r2SCAN+D4 gives a (112̄0)-oriented surface of trigonal ordered In₀.₅Ga₀.₅As (space group P3m1) (4.2 Å thin film) a computed smallest direct gap of 2.019 eV. In experiments on In0.5Ga0.5As (alloy, F-43m), the band gap is 0.72 eV (polycrystal, 300 K, direct, n = 5e16 to 2.5e18 cm-3, photoconductivity).

HSE06@PBE predicts that a (1 0 0)-oriented surface of orthorhombic SrCl₂ (strontium chloride) (space group Pnnm) (9.9 Å thin film) has a computed smallest direct gap of 6.366 eV. Measurements on bulk SrCl2 (Fm-3m) find a band gap of 7.5 eV.